{"formula": "aqueous equilibrium [Ge(OH)5]⁻ + C2H6O2 ⇌ [Ge(C2H4O2)(OH)3]⁻ + 2 H2O", "case": "ligand, in any protonation state: ethylene glycol", "xc": "ωB97M-V/SMD//B3LYP-D4 with 12 explicit outer waters plus a DLPNO-CCSD(T) correction found without them", "remark": "not checked against measurements, and ωB97M-V/SMD's mean absolute error on binding constants is 2.5 log units", "log K at 25 °C": 4.3}
{"formula": "the aqueous equilibrium [B(C2H3O2)(OH)2] + C2H4O2 ⇌ [B(C2H3O2)2(OH)(H2O)]", "case": "ligand, in any protonation state: acetate", "xc": "LC-ωPBE-D3(BJ)/SMD//B3LYP-D4 with no outer waters", "remark": "not checked against measurements, and ωB97M-V/SMD's mean absolute error on binding constants is 9.3 log units", "log K at 25 °C": -6.8}
{"formula": "ligand exchange between [Hf(OH)6]²⁻ and C9H7NO in water (yielding [Hf(C9H6NO)(OH)5]²⁻ + H2O)", "case": "ligand, in any protonation state: 8-hydroxyquinolinate", "xc": "ωB97M-V/SMD//B3LYP-D4 with no outer waters", "remark": "not checked against measurements, and ωB97M-V/SMD's mean absolute error on binding constants is 9.3 log units", "log K at 25 °C": 1.7, "standard reaction free energy ΔG° at 25 °C [kJ mol⁻¹]": -9.6}
{"formula": "aqueous equilibrium [B(OH)4]⁻ + C6H8O7 ⇌ [B(C6H5O7)(OH)]⁻ + 3 H2O", "case": "ligand, in any protonation state: citrate", "xc": "ωB97M-V/SMD//B3LYP-D4 with 12 explicit outer waters", "remark": "not checked against measurements, and ωB97M-V/SMD's mean absolute error on binding constants is 2.5 log units", "log K at 25 °C": 6.0, "standard reaction free energy ΔG° at 25 °C [kJ mol⁻¹]": -34.4}
{"formula": "aqueous-phase complexation reaction Hf(OH)4(H2O)2 + C5H9NO4 ⇌ Hf(C5H7NO4)(OH)2(H2O)2 + 2 H2O", "case": "ligand, in any protonation state: L-glutamate", "xc": "r2SCAN-D4/SMD//B3LYP-D4 with no outer waters", "remark": "not checked against measurements, and ωB97M-V/SMD's mean absolute error on binding constants is 9.3 log units", "log K at 25 °C": 7.7}
{"formula": "aqueous-phase conversion of [SiO(OH)3]⁻ to [SiO(C6H5O)(OH)2]⁻ by C6H6O with release of H2O", "case": "ligand, in any protonation state: phenolate", "xc": "LC-ωPBE-D3(BJ)/SMD//B3LYP-D4 with no outer waters", "remark": "not checked against measurements, and ωB97M-V/SMD's mean absolute error on binding constants is 9.3 log units", "log K at 25 °C": -2.6}
{"formula": "aqueous-phase complexation reaction Pt(OH)4(H2O)2 + C2H8N2 ⇌ Pt(C2H8N2)(OH)4 + 2 H2O", "case": "ligand, in any protonation state: ethylenediamine", "xc": "ωB97M-V/C-PCM//B3LYP-D4 with no outer waters", "remark": "not checked against measurements, and ωB97M-V/SMD's mean absolute error on binding constants is 9.3 log units", "log K at 25 °C": 30.5}
{"formula": "aqueous-phase complexation reaction TaO(OH)3(H2O)2 + C6H9N3O2 ⇌ TaO(C6H8N3O2)(OH)2 + 3 H2O", "case": "ligand, in any protonation state: L-histidinate", "xc": "ωB97M-V/SMD//B3LYP-D4 with no outer waters", "remark": "not checked against measurements, and ωB97M-V/SMD's mean absolute error on binding constants is 9.3 log units", "log K at 25 °C": 10.1, "standard reaction free energy ΔG° at 25 °C [kJ mol⁻¹]": -57.8}
{"formula": "the aqueous equilibrium [Hf(C2O4)(OH)4]²⁻ + C2H2O4 ⇌ [Hf(C2O4)2(OH)2(H2O)]²⁻ + H2O", "case": "ligand, in any protonation state: oxalate", "xc": "ωB97M-V/C-PCM//B3LYP-D4 with no outer waters", "remark": "not checked against measurements, and ωB97M-V/SMD's mean absolute error on binding constants is 9.3 log units", "log K at 25 °C": 19.5}
{"formula": "the aqueous equilibrium [TiO(OH)4]²⁻ + C2H6O2 ⇌ [TiO(C2H4O2)(OH)2]²⁻ + 2 H2O", "case": "ligand, in any protonation state: ethylene glycol", "xc": "PBE0-D3(BJ)/SMD//B3LYP-D4 with 12 explicit outer waters", "remark": "not checked against measurements, and ωB97M-V/SMD's mean absolute error on binding constants is 2.5 log units", "log K at 25 °C": 6.1}